Simulation summary

formula & symmetry & system & method & remark & result \\
\hline
amorphous InGaZnO$_4$ & - & Ga atom (bonded to 4 O; 3.88 Å from the defect) at an O vacancy with one H 3.5 Å away (charge -1; as H on metal; the missing O was bonded to 3 In and 1 Zn; the metals nearest to the vacant site are Zn at 1.5 Å, Zn at 1.7 Å, Zn at 1.8 Å, Zn at 2.4 Å and Zn at 3.2 Å) & HSE06 on r2SCAN geometries & such values missed their lab check; a learned potential made the glass; metals trap two of the electrons, and in HSE06 such forms are almost never as stable as charge +1; includes a lasting rearrangement of the glass & ⁷¹Ga quadrupole coupling C_Q (eQV_zz/h) -9.7 MHz \\
reaction Ru(acac)2(CO)2* → Ru(acac)2(CO)* + CO* on Al-terminated RuAl(100) precovered with 1.9 CH3CH(CH2)CH3 per nm² & - & 1.61 nm² cell, acac: acetylacetonate & RPBE//rev-vdW-DF2 & it binds differently on the clean surface & coverage-induced shift of the transition-state energy from its clean-surface value, both relative to the gas phase 0.15 eV \\
near-interface Ga dangling bond backed by three As, Al$_2$O$_3$ on In$_{0.5}$Ga$_{0.5}$As(110) & - & 1.2 Å into the In0.5Ga0.5As from interface 1, the upper (110) face of In0.5Ga0.5As against Al2O3, total charge 0, reaction: Ga• + NH3 → Ga-NH2 + H & HISS + transition-state theory with a kT/h prefactor & one path at one site in one model; the dangling bond's spin starts on another atom; the released atom ends up bonded, not free; not checked against measurements & log₁₀ of the forward reaction rate (s⁻¹) including zero-point energy at 125 °C -0.7; log₁₀ of the forward reaction rate (s⁻¹) including zero-point energy at 400 °C 5.1; log10 k_−1 (k_−1 in s⁻¹, reverse step, ZPE-corrected) at 125 °C -10.5; log10 k_−1 (k_−1 in s⁻¹, reverse step, ZPE-corrected) at 400 °C -0.7 \\
subsurface interstitial C under the Al-terminated Al3Ti(110) surface & - & 1.4 C atoms/nm², most stable site up to 2.15 Å deep & RPBE on rescaled rev-vdW-DF2 geometries & the same calculation in rev-vdW-DF2 missed its lab check on pure metals & C absorption energy relative to CH$_4$(g) − 2 H$_2$(g) (negative if exothermic) 1.59 eV; energy relative to adsorbed C -0.96 eV \\
gallium(III) phosphide & - & Cl interstitial migration, path: the lowest for long-range travel, charge -1 & PBEsol & a rival form or path lies close; not checked against measurements & migration volume (positive if pressure raises the barrier) 0.8 Å³; biaxial strain sensitivity of the activation energy for migration, (001) plane, tension positive, signed minimum over orientations -13 meV/%; rate of change of the diffusion barrier with equibiaxial tensile strain in the (001) plane, highest value over orientations 11 meV/%; minimum strain derivative of the migration barrier over orientations, uniaxial stress along [110] (tensile strain positive) -61 meV/%; max. dE_m/dε over orientations (uniaxial stress ∥ [110], tensile ε > 0) 48 meV/% \\
the gas-phase ion-pair formation e⁻ + MoCl4(thf)2 → MoCl4(thf)⁻ + THF⁺ + e⁻ & - & thf: tetrahydrofuran & B2GP-PLYP-D3(BJ)//ωB97X-D3(BJ) & not checked against measurements & thermochemical threshold at 0 K 7.69 eV \\
atomic F coadsorbed with a pre-existing SiCl adlayer (2.6 nm⁻²) on Si-terminated TaSi$_2$(10$\bar{1}$2) & - & 1.53 nm² cell & rev-vdW-DF2 & - & adsorbate net charge from Bader charge analysis -0.87 e; ΔWF on adsorption 0.14 eV; highest-frequency harmonic mode of the adsorbate 600 cm⁻¹ \\
Ru & P63/mmc & randomly placed S atoms on Ru sites, 6.2 per 100 lattice sites & r2SCAN on PBEsol geometries & - & electronic density of states at the Fermi energy, N(E$_F$) 0.82 states/(eV atom) \\
gas-phase dissociation YEt2(OH)⁻ (rearranged) → YEt2 + OH⁻ & - & - & ωB97M-V//ωB97X-D3(BJ) & not checked against measurements & ΔE$_{diss}$(0 K) 4.22 eV \\
Hf$_{0.5}$Zr$_{0.5}$O$_2$ + 3.12 at.% Sr (cation basis), orthorhombic Pbca, antipolar, with 1.56% of O sites empty to balance the dopant charge & - & clamped to the polar phase's (111) plane at +2% biaxial strain, in its own lowest orientation, one quasi-random Zr16Hf15SrO63 cell & HSE06 on r2SCAN+rVV10 geometries & not checked against measurements & top of the occupied states relative to that of the polar orthorhombic Pca2_1 film, anion-aligned -0.06 eV; ΔE$_C$ relative to the polar Pca21 film (aligned at the anions) 0.23 eV \\
SiO$_2$(101) surface (α-cristobalite) bearing 4.9 OH/nm² as single silanols & - & reaction O-Mn(EtCp)* + N2H4 → O-Mn(NHNH2)* + EtCpH (co-reactant's ligand exchange; following O-H* + Mn(EtCp)2 → O-Mn(EtCp)* + EtCpH; the grafted Mn is bonded to one O and one OH of the surface), 1.63 nm² cell & r2SCAN+rVV10 & - & ZPE(TS) − ZPE(adsorbed state) -0.16 eV; zero-point energy correction to the transition-state energy relative to the separated reactants -0.07 eV; change in zero-point energy on adsorption, before reaction 0.09 eV; zero-point energy correction to the reaction energy from the separated reactants to the separated products 0.01 eV \\
hydroxylated ($\bar{1}$11) surface of monoclinic HfO$_2$ with 2.3 terminal and 2.3 bridging OH groups per nm² & - & Co atom (bonded to 5 C and Co; one of 2 alike) of intact adsorbed dicobalt hexacarbonyl tert-butylacetylene, coverage 0.76 per nm² & r2SCAN+rVV10 & - & shortest Co–C bond length 1.74 Å; d$_{max}$(Co–C) 1.97 Å; length of the Co–Co bond 2.45 Å; vertical distance above the highest heavy atom of the adsorbate-free surface 2.4 Å \\
a C dangling bond (backed by three Si, a C adatom over a second-layer C) near the interface of SiO2 on the polar faces of 4H-SiC & - & 0.5 Å into the amorphous SiO2 from interface 1, the Si face, (0001), of 4H-SiC against SiO2, total charge 0, reaction: among the atoms of C• + H2O, a step that breaks Si-C and O-H and forms C-H & r2SCAN+rVV10 & one path at one site in one model; a more direct path may be much lower; not checked against measurements & ΔE$_{TS}$ vs. DB⁰ + H$_2$O(g) -0.29 eV \\
bare WC(0001), ending in W & - & ordered monolayer of the thiol C8H18S (R-SH → RS* + ½ H2, R = octyl) & r2SCAN+rVV10 on rev-vdW-DF2 geometries & not checked against measurements; a small difference, which magnifies errors & grafting energy per additional molecule between grafting densities of 3.90 and 4.55 nm⁻² (negative = favourable) -2.6 eV; grafting energy per additional molecule between grafting densities of 4.55 and 5.47 nm⁻² (negative = favourable) -0.9 eV \\
bixbyite indium sesquioxide & - & Al at the In position paired with N at the O position, charge 0, C1 symmetry, local vibrational mode: the 3rd highest of 3, in a phonon gap & r2SCAN & its lab check passed, but had no case like this & harmonic frequency 275 cm⁻¹; localised-mode wavenumber in the harmonic approximation for ¹⁵N rather than ¹⁴N on the defect's N site 275 cm⁻¹; harmonic wavenumber after ¹⁶O → ¹⁸O isotopic substitution of one oxygen atom 2.01 Å from the defect's aluminum 271 cm⁻¹ \\
Si(110) surface with each topmost Si atom bonded to one H atom & - & etch step (*Si)(*SiH)2Si• + XeF2(g) → (*Si)(*SiH)2SiF + XeF(g) (the dangling bond taking F from XeF2), 1.25 nm² cell & transition-state theory on r2SCAN+rVV10 & this method missed its lab check on barriers; a barrierless path may exist; semilocal DFT tends to lower or remove radicals' barriers & log10 of the forward rate per vacant site (s⁻¹) from the gas at a reactant partial pressure of 1 Torr and 600 °C 4.4 \\